{"compound": "MoSe2 (molybdenum diselenide)", "space_group": "P2_1/m", "system": "two-dimensional structure, 3 layers", "method": "r2SCAN+D3(BJ)", "cleavage energy Ecl [J/m^2]": 0.4}
{"compound": "AlN", "space_group": "P-6m2", "system": "sheet, 3 layers", "method": "rVV10", "cleavage energy Ecl [J/m^2]": 0.6}
{"compound": "Bi2Sb2STeSe4", "space_group": "Pm", "system": "two-dimensional structure, 2 layers", "method": "PET-OMat-S+D3(BJ) (machine-learned potential)", "cleavage energy Ecl [J/m^2]": 0.4}
{"compound": "Ge2SSe", "space_group": "P21/m", "system": "sheet, 2 layers", "method": "rev-vdW-DF2", "cleavage energy Ecl [J/m^2]": 0.5}
{"compound": "HfSn3S4Se4", "space_group": "Pm", "system": "two-dimensional structure, 2 layers", "method": "PET-OMat-S+D3(BJ) (machine-learned potential)", "cleavage energy Ecl [J/m^2]": 0.4}
{"compound": "ordered Sn0.5Ge0.5S2", "space_group": "P2/m", "system": "two-dimensional structure, 3 layers", "method": "PET-MAD-S 1.6+D3(BJ) (machine-learned potential)", "cleavage energy Ecl [J/m^2]": 0.3}
{"compound": "Pt2SSeTe2", "space_group": "P3m1", "system": "two-dimensional structure, 1 layer", "method": "PBE+D3(BJ)", "cleavage energy Ecl [J/m^2]": 0.9}
{"compound": "ordered WS1.2Se0.8", "space_group": "Cm", "system": "two-dimensional structure, 2 layers", "method": "PET-OMAD-S+D3(BJ) (machine-learned potential)", "cleavage energy Ecl [J/m^2]": 0.9}